TaCoAl$_{5}$ (space group No. 123) by r2SCAN meta-GGA → V/N 15.1 Å³ per atom